Calculated properties

1. RaSrSe2 [R-3m]: r²SCAN+rVV10 valence-band separation E<sub>v1</sub> − E<sub>v2</sub> 0.00 eV
2. C<sub>12</sub>H<sub>7</sub>BrCl<sub>2</sub>O<sub>3</sub>S [P-1]: r²SCAN+rVV10 valence-band separation E<sub>v1</sub> − E<sub>v2</sub> 0.08 eV
3. NaLa2CuS4 [Cmcm]: r²SCAN+rVV10 valence-band separation E<sub>v1</sub> − E<sub>v2</sub> 0.00 eV
4. Rb2KIrBr6 [Fm-3m]: r²SCAN+rVV10 valence-band separation E<sub>v1</sub> − E<sub>v2</sub> 0.00 eV
5. lanthanum lutetium oxide [R-3c]: r2SCAN meta-GGA valence-band separation E<sub>v1</sub> − E<sub>v2</sub> 0.32 eV
6. ThRa<sub>6</sub>O<sub>8</sub> [Fm-3m]: r2SCAN meta-GGA valence-band separation E<sub>v1</sub> − E<sub>v2</sub> 0.00 eV
7. C<sub>8</sub>H<sub>9</sub>NO<sub>6</sub> [P-1]: r²SCAN+rVV10 valence-band separation E<sub>v1</sub> − E<sub>v2</sub> 0.53 eV
8. C10H15N3O5 [P21]: r²SCAN+rVV10 valence-band separation E<sub>v1</sub> − E<sub>v2</sub> 0.00 eV
9. SrPdBr4 [I-4m2]: r²SCAN+rVV10 valence-band separation E<sub>v1</sub> − E<sub>v2</sub> 0.00 eV
10. InRbFr<sub>2</sub>F<sub>6</sub> [Fm-3m]: r2SCAN meta-GGA valence-band separation E<sub>v1</sub> − E<sub>v2</sub> 0.00 eV
11. SrZrN2 [I41/amd]: r2SCAN meta-GGA valence-band separation E<sub>v1</sub> − E<sub>v2</sub> 0.00 eV
12. ZnCsAs [P-6m2]: r²SCAN+rVV10 valence-band separation E<sub>v1</sub> − E<sub>v2</sub> 0.00 eV
13. (H3O)K(HSO4)2 [P21/c]: r2SCAN meta-GGA valence-band separation E<sub>v1</sub> − E<sub>v2</sub> 0.00 eV
14. AsSe2 [P21]: r²SCAN+rVV10 valence-band separation E<sub>v1</sub> − E<sub>v2</sub> 0.01 eV
15. PbCs<sub>2</sub>Br<sub>3</sub>F [Immm]: r²SCAN+rVV10 valence-band separation E<sub>v1</sub> − E<sub>v2</sub> 1.54 eV
16. monoclinic lithium stannate [C2/c]: r2SCAN meta-GGA valence-band separation E<sub>v1</sub> − E<sub>v2</sub> 0.00 eV
17. C<sub>12</sub>H<sub>18</sub>Cl<sub>4</sub>N<sub>2</sub> [P-1]: r²SCAN+rVV10 valence-band separation E<sub>v1</sub> − E<sub>v2</sub> 0.01 eV
18. K3TaTe2S2 [Fmm2]: r²SCAN+rVV10 valence-band separation E<sub>v1</sub> − E<sub>v2</sub> 0.32 eV
19. C<sub>6</sub>H<sub>12</sub>N<sub>2</sub>O<sub>8</sub>S<sub>2</sub> [P-1]: r²SCAN+rVV10 valence-band separation E<sub>v1</sub> − E<sub>v2</sub> 0.12 eV
20. Cd(NO3)2·4H2O [Fdd2]: r²SCAN+rVV10 valence-band separation E<sub>v1</sub> − E<sub>v2</sub> 0.00 eV
21. SnCa<sub>6</sub>O<sub>8</sub> [Fm-3m]: r2SCAN meta-GGA valence-band separation E<sub>v1</sub> − E<sub>v2</sub> 0.00 eV
22. Ca2InAlSe5 [Cmc21]: r²SCAN+rVV10 valence-band separation E<sub>v1</sub> − E<sub>v2</sub> 0.01 eV
23. Ag<sub>2</sub>Sr<sub>5</sub>F<sub>12</sub> [C2/m]: r2SCAN meta-GGA valence-band separation E<sub>v1</sub> − E<sub>v2</sub> 0.00 eV
24. C<sub>11</sub>H<sub>8</sub>N<sub>2</sub> [Cc]: r²SCAN+rVV10 valence-band separation E<sub>v1</sub> − E<sub>v2</sub> 0.00 eV
25. ReNa<sub>3</sub>O<sub>5</sub> [P3<sub>1</sub>21]: r2SCAN meta-GGA valence-band separation E<sub>v1</sub> − E<sub>v2</sub> 0.00 eV
26. K<sub>7</sub>O<sub>2</sub>I<sub>2</sub>Cl [I4/mmm]: r²SCAN+rVV10 valence-band separation E<sub>v1</sub> − E<sub>v2</sub> 0.00 eV
27. LaTa(PO4)2(SO4) [Cc]: r2SCAN meta-GGA valence-band separation E<sub>v1</sub> − E<sub>v2</sub> 0.18 eV
28. rhabdophane-type lanthanum phosphate: r2SCAN meta-GGA valence-band separation E<sub>v1</sub> − E<sub>v2</sub> 0.03 eV
29. LiSr2InB4O10 [P21/c]: r2SCAN meta-GGA valence-band separation E<sub>v1</sub> − E<sub>v2</sub> 0.00 eV
30. Cu<sub>4</sub>BaP<sub>10</sub> [R3m]: r2SCAN meta-GGA valence-band separation E<sub>v1</sub> − E<sub>v2</sub> 0.10 eV
31. PdNaCsH<sub>2</sub> [I4mm]: r2SCAN meta-GGA valence-band separation E<sub>v1</sub> − E<sub>v2</sub> 0.97 eV
32. PdK<sub>2</sub>I<sub>2</sub>Br<sub>2</sub> [Pmm2]: r²SCAN+rVV10 valence-band separation E<sub>v1</sub> − E<sub>v2</sub> 0.03 eV